First-principles data

With MACE-MPA-0 (machine-learned potential), we obtain for CuBiO$_{2}$ (P6$_{3}$/mmc, #194) (remark: without LO-TO splitting) a highest-frequency Γ mode without LO–TO splitting of 604 cm^-1.
With r²SCAN, we obtain for Ni$_{2}$AuSn$_{4}$ (R$\bar{3}$m, #166) (at 4 GPa) an average volume per atom of 19.0 Å³/atom.
Calculations on TaWIrCo$_{5}$ (Amm2, #38) with r2SCAN+rVV10 yield a DOS within ~0.2 eV of E$_{F}$ of 0.802 states/eV per atom.
Calculations on CH$_{6}$N$_{4}$O$_{4}$ (P2$_{1}$/c, #14) with HSE06+D3 yield a calculated direct band gap of 3.705 eV.